With HSE06 with spin–orbit coupling, we obtain for negative charge carriers (e⁻) in BiB2O4F [P32, #145] a Seebeck coefficient S at T = 900 K and doping concentration 1e+18 cm⁻³ of -777 uV/K, a Seebeck coefficient S at T = 900 K and doping concentration 1e+19 cm⁻³ of -578 uV/K, a Seebeck coefficient S at T = 900 K and doping concentration 1e+20 cm⁻³ of -380 uV/K and a Seebeck coefficient S at T = 900 K and doping concentration 1e+21 cm⁻³ of -182 uV/K.